DFT-PBEsol gives a sheet of Hf2S2TeSe an ionisation energy of 5.28 eV.